{"compound": "GeTe4", "space_group": "I-42d", "method": "HSE06", "calculated electronic band gap [eV]": 0.99}
{"compound": "Ba₄YN₃", "space_group": "R-3m", "method": "r²SCAN", "E_form [eV atom⁻¹]": -0.83}
{"compound": "Ba₂BiGeO₆", "space_group": "Fm-3m", "method": "r2SCAN+rVV10", "average volume per atom [A^3/atom]": 14.0}
{"compound": "Cu₂Ag₂Sn", "space_group": "R-3m", "method": "vdW-DF-cx", "average volume per atom [A^3/atom]": 15.8}
{"compound": "MgAs₂Te₂Se₂", "space_group": "R-3m", "method": "perturbation theory (r2SCAN)", "electronic contribution to the dielectric constant as entered in AMSET": 21.5}
{"compound": "Y5Bi4Te5", "space_group": "I4/mmm", "method": "r2SCAN+rVV10", "E_form [eV atom⁻¹]": -1.27}
{"compound": "Y₂Ti₃O₉ (001)", "space_group": "Pnma", "method": "r²SCAN", "surface energy γ [J/m2]": 1.26}
{"compound": "PdBi (10-12)", "space_group": "P6₃/mmc", "method": "r²SCAN", "workfunction [eV]": 4.45}